Simulation summary

crystal  space group  case  theory  remark  result
AgS2  Pa-3, #205  -  HSE06  -  near-Fermi-level density of states (DOS, window half-width ≈ 0.4 eV) 0.397 states/eV per atom
TaNbN2  P321  As substituting for N (next to 2 Nb and 3 Ta), 1 in 18  r²SCAN+SOC  -  near-Fermi-level density of states (DOS, window half-width ≈ 0.4 eV) 0.145 states/eV per atom
Cu5Ge  C2/m  neutral Cu vacancy (site 1 of 3), 36-atom cell  PBEsol  -  near-Fermi-level density of states (DOS, window half-width ≈ 0.4 eV) 0.316 states/eV per atom
Sr8Mg4In12Al15Cd  I-4m2  -  OFR2  -  near-Fermi-level density of states (DOS, window half-width ≈ 0.4 eV) 0.273 states/eV per atom
molybdenum phosphide  P3m1, #156  Sr substituting for Mo (SrMo), site fraction 1/18  r2SCAN  -  near-Fermi-level density of states (DOS, window half-width ≈ 0.4 eV) 0.400 states/eV per atom
Sr2Cu3S3O2  Imm2, #44  -  r2SCAN  -  near-Fermi-level density of states (DOS, window half-width ≈ 0.4 eV) 0.429 states/eV per atom
TaMn2Ga  Fm-3m, #225  neutral H interstitial (H_i), 32-atom host supercell  r2SCAN  doubtful  near-Fermi-level density of states (DOS, window half-width ≈ 0.4 eV) 0.552 states/eV per atom; spin polarization near the Fermi level -0.76 %; total magnetization of the cell 39.99 μ_B; highest spin moment of any atom 3.180 μ_B
Cu5SnAs  P4/mmm, #123  Pb substituting for As (PbAs), site fraction 1/4  mTASK  -  near-Fermi-level density of states (DOS, window half-width ≈ 0.4 eV) 0.267 states/eV per atom
BaZn2AlGe  I4mm, #107  neutral vacant Zn site (VZn), 25-atom host supercell  BEEF-vdW  -  near-Fermi-level density of states (DOS, window half-width ≈ 0.4 eV) 0.355 states/eV per atom
Mo4Ge3Si5  P4mm, #99  -  LDA  -  near-Fermi-level density of states (DOS, window half-width ≈ 0.4 eV) 0.171 states/eV per atom
Co2CuSi2  P4/mbm, #127  Sn substituting for Si (SnSi), site fraction 1/12  r2SCAN  -  near-Fermi-level density of states (DOS, window half-width ≈ 0.4 eV) 0.335 states/eV per atom
Ti3Ni  Pm-3n, #223  -  r2SCAN  -  near-Fermi-level density of states (DOS, window half-width ≈ 0.4 eV) 1.226 states/eV per atom
Ba2Zn4InGe3  P-4m2, #115  Si substituting for In (SiIn), site fraction 1/4  r2SCAN  -  near-Fermi-level density of states (DOS, window half-width ≈ 0.4 eV) 0.261 states/eV per atom
ZrNb2N3  R32, #155  neutral Zr-on-Nb antisite defect (ZrNb) (site 2 of 2), 48-atom host supercell  SCAN+rVV10  -  near-Fermi-level density of states (DOS, window half-width ≈ 0.4 eV) 0.327 states/eV per atom
Ta2W2SSe7  P3m1, #156  neutral vacant W site (VW) (next to 6 Se), 48-atom host supercell  rVV10  -  near-Fermi-level density of states (DOS, window half-width ≈ 0.4 eV) 0.540 states/eV per atom
Au4In3Sb  I4/mmm, #139  neutral Au-on-Sb antisite defect (AuSb), 32-atom host supercell  PBEsol  doubtful  near-Fermi-level density of states (DOS, window half-width ≈ 0.4 eV) 0.376 states/eV per atom
TaRuP  Pnma, #62  Ir substituting for Ru (IrRu), site fraction 1/8  HSE06  -  near-Fermi-level density of states (DOS, window half-width ≈ 0.4 eV) 0.218 states/eV per atom
Nb4B2SnAs  P-6m2  Mo substituting for Nb (site 1 of 2), 1 in 16  r²SCAN+SOC  -  near-Fermi-level density of states (DOS, window half-width ≈ 0.4 eV) 0.337 states/eV per atom
Nb2V3Fe  R-3m, #166  Mn substituting for Fe (Mn_Fe), site fraction 1/4  LDA  -  near-Fermi-level density of states (DOS, window half-width ≈ 0.4 eV) 0.995 states/eV per atom
La3Se4  I-43d  Ba substituting for La, 1 in 12  r²SCAN+SOC  -  near-Fermi-level density of states (DOS, window half-width ≈ 0.4 eV) 0.682 states/eV per atom
Zr4RuPd  P4/mmm, #123  -  MS2  -  near-Fermi-level density of states (DOS, window half-width ≈ 0.4 eV) 0.784 states/eV per atom
SrLa2Bi9  P4/mmm, #123  Ge substituting for Bi (GeBi) (site 2 of 4), site fraction 1/18  optB86b-vdW  -  near-Fermi-level density of states (DOS, window half-width ≈ 0.4 eV) 0.561 states/eV per atom
Cu3Au-type TiIr3  -  Pt substituting for Ti (PtTi), site fraction 1/8  TM  -  near-Fermi-level density of states (DOS, window half-width ≈ 0.4 eV) 0.739 states/eV per atom
Nb4WSe10  Cm, #8  neutral vacant Se site (VSe) (site 6 of 10), 45-atom host supercell  HSE06  -  near-Fermi-level density of states (DOS, window half-width ≈ 0.4 eV) 0.469 states/eV per atom